[rev-vdW-DF2//r²SCAN+rVV10] hydroxylated α-cristobalite SiO2(101) with 4.9 single silanols per nm², reaction O-H* + O-SiCl3* → (O)2SiCl2* + HCl (later ligand exchange; following O-H* + SiCl4 → O-SiCl3* + HCl; the grafted Si is bonded to one O of the surface), surface supercell of 1.63 nm² (remark: not checked against measurements): energy change of reaction, final state = separated products = 0.26 eV, energy change of reaction up to the adsorbed products = -0.03 eV, E_des of the gaseous product = 0.30 eV
[HSE06 ΔSCF on r²SCAN geometries] GaAs, O replacing As complexed with Zn replacing Ga, charge 0, atom: Zn with 3 As at 2.38 Å, part of the defect (remark: such values missed their lab check, which had only other elements; one k-point can split like atoms by about 0.3 eV): Zn 2p core-level binding energy shift relative to substitutional Zn on the Ga site in charge state -1 = 0.83 eV
[rev-vdW-DF2//r²SCAN+rVV10] SnF4(001), reaction Sn* + 4 F* + 3 Hacnac(g) → Sn vacancy + SnF(acnac)3(g) + 3 HF(g) (acnac = 4-iminopent-2-en-2-olate) at a top Sn atom (originally bonded to 6 F), 1.65 nm² cell (remark: r2SCAN+rVV10 missed its lab check on which materials etch): ΔE_rxn per atom removed (overall reaction) = 3.27 eV
[transition-state theory on r²SCAN+rVV10] otherwise hydrogen-terminated Si(001) 2x1 surface with rebonded SB-type steps, reaction SiH3CH3(g) → SiH3* + CH3* (dissociative adsorption) at the two atoms of the upper terrace's last dimer (bare Si and bare Si), surface supercell of 4.73 nm² (remark: this method missed its lab check on barriers; a bare dimer is flat rather than buckled in some state): lg(k/s⁻¹), adsorbed state → TS, at 800 °C = 6.7
[r²SCAN+rVV10] GaN:Be,Ti (4.17 and 4.17 cat%, respectively), layered hexagonal structure with the layers fixed flat, cell and ions relaxed to zero stress, single Ga44Be2Ti2N48 SQS cell (remark: not checked against measurements): a-axis lattice parameter = 3.285 Å, c lattice parameter = 4.711 Å
[r²SCAN ΔSCF on HSE06 geometries] Ge(001)–GeO2 interface, Ge atom (bonded to 1 O at 1.80 Å and 2 Ge at 2.59 to 2.62 Å; 0.0 Å from the defect's centre; 0.3 Å into the Ge from the interface) at a Ge dangling bond (backed by two Ge and one O) (charge -1; 0.3 Å into the Ge from the interface) in a stack (remark: atoms' shifts narrowly missed their lab check; one small model of the interface): Ge 2p binding energy minus its mean over interior atoms of the germanium without the defect = -0.65 eV
[RPBE on r²SCAN+rVV10 geometries] short-circuited Pt(111)/wurtzite Al0.67Sc0.33N(0001)/Pt(111) capacitor, 8 cation planes thick, ordered alloy with zigzag chains of the rarer cation, fcc Pt strained to fit the film, abrupt single-domain model, with 1 N removed and 1 O added for each outermost cation at its top interface, at the top electrode (remark: the same calculation in r2SCAN+rVV10 missed its lab check; a band edge is near the Fermi level in r2SCAN+rVV10, so carriers may spill into the film; includes any change in the interface's bonding): electron barrier change ΔΦn upon polarization switching (away from the electrode minus toward it) = 1.76 eV
[HSE06-D3(BJ)//r²SCAN+rVV10] otherwise H-covered Ge(001)-2×1, reaction F* + H* → HF(g) (recombinative desorption) at neighbouring atoms of two dimers in one row (Ge-F and Sn-H), 2.56 nm² cell (remark: not checked against measurements): energy change of reaction, final state = separated products = 1.48 eV, energy change of reaction up to the adsorbed products = 1.17 eV, E_des of the gaseous product = 0.31 eV
[LAK ΔSCF on r²SCAN geometries] amorphous In-Zn-O with In:Zn = 2:1, In atom (neighbours O at 2.08, 2.11, 2.14, 2.29, 2.38 and 2.53 Å; nearest metal In at 3.15 Å; 2.24 Å from the defect) at an O vacancy (charge +2; the missing O was bonded to 3 In; nearest metals In at 2.0 Å, In at 2.0 Å, In at 2.2 Å, In at 3.4 Å and In at 3.4 Å) (remark: not checked against measurements; a learned potential made the glass; without the cell's charged background, about 0.2 eV higher per unit of positive charge): In 3d chemical shift in binding energy, referenced to the average of all In sites in the defect-free film = -0.12 eV
[HSE06-D3(BJ)//r²SCAN+rVV10] (0001)-oriented LaF3 surface, ligand transfer F* + BCl3 → Cl* + BFCl2, which hands Cl to a top La atom (originally bonded to 9 F; already with 2 Cl in place of as many F), cell area 1.33 nm² (remark: not checked against measurements; other bonds change too): ΔE_ads before reaction (negative if bound) = -1.35 eV, overall reaction energy, separated reactants to separated products = -0.81 eV, energy of the adsorbed products relative to the separated reactants, before desorption = -1.28 eV, desorption energy (E_des) of the gas-phase product = 0.48 eV
[r²SCAN+rVV10//rev-vdW-DF2] Si3H8* → SiH3SiHSiH3* + H* on F-precovered, Si-terminated NbSi2(10-12) (16.3 F/nm²), A = 1.53 nm² (remark: the same calculation in rev-vdW-DF2 missed its lab check on clean surfaces' barriers; the layer has a lower arrangement that the search missed; the surface itself rearranges; counts from the reactant's rearranged layer; may include a further rebuilding of the surface; it binds differently on the clean surface): transition-state energy relative to that on the clean surface, both referenced to the gas phase = 2.10 eV
[r²SCAN on HSE06 geometries] 4H-SiC (P63mc), Cl on C's site next to Ga on Si's site, 4H polytype, charge +1, spin 1/2, on the hexagonal site of C and the hexagonal site of Si, about Cs symmetry, nucleus: Si with 4 C at 1.87 to 1.90 Å, 3.15 Å from the atom with the most spin, mean of 2 alike: Voronoi atomic spin population ρ = 0.014 electrons